- Cs2Ag(CO3)2 in C2/m, monoclinic: r2SCAN theoretical band gap E_g 0.42 eV
- NH4Sb4F13 in I-4, tetragonal: r2SCAN shifted to the HSE06 gap optical absorption edge at 1 μm⁻¹ (direct transitions only) 6.31 eV, theoretical onset energy in excess of the band gap E_g 0.24 eV, optical absorption edge at 10 μm⁻¹ (direct transitions only) 6.56 eV, direct contribution to the absorption coefficient at 589 nm 0.00 per μm, ideal PCE at 0.5 μm absorber thickness (direct transitions only) 0.0 %
- ZrTi5Mn4 intermetallic in P4/mmm, tetragonal: r2SCAN spectral reflectance R(λ) at 450 nm 50 %, spectral reflectance R(λ) at 550 nm 50 %, spectral reflectance R(λ) at 633 nm 53 %, spectral reflectance R(λ) at 650 nm 54 %
- strontium cobalt ruthenium oxide Sr6CoRu2O12 in C2/m, monoclinic: r2SCAN+U volume 13.8 Å^3/atom
- silver iodide AgI2 in P-1, triclinic: r2SCAN+rVV10 electron effective mass along a direction 31° from [111] 0.13 m₀, electron effective mass along a direction 25° from [1−10] 5.8 m₀, electron effective mass along a direction 8° from [10−1] 8.2 m₀
- NbMnCoGa intermetallic in I-4m2, tetragonal: r2SCAN (remark: metallic, and in good metals electrons carry most of the heat) K/μ 1.97, longitudinal elastic wave velocity (v_l) 5.41 km/s, speed of sound (transverse waves) 2.98 km/s, average sound speed v_avg 3.32 km/s, Debye temperature T_D 414 K, κ_L,min 1.1 W/mK
- BaSn intermetallic in I41/amd, tetragonal: r2SCAN Ba-5d N(E_F) per eV per Ba atom 0.17, Sn-5s N(E_F) per eV per Sn atom 0.043, Sn-5p N(E_F) per eV per Sn atom 0.20
- LaMg3Al2 in Immm: r2SCAN resistivity × MFP, worst axis 45.7 ×10⁻¹⁶ Ω m²